DFT results

compound	system	theory	remark	vertical emission energy for radiative electron capture at charge state 0 [eV]	E$_{abs}$ for hole photoemission to the valence band from q = 0 (vertical) [eV]
antiferrodistortive STO	point defect Al$_{\mathrm{Ti}}$, total magnetic moment 1 μB for q = 0 and 0 μB for q = -1	HSE	one charge is never the lowest (negative U); depends on the cell's size; may include a distortion of the host itself; such energies were too low in their lab check	1.86	1.49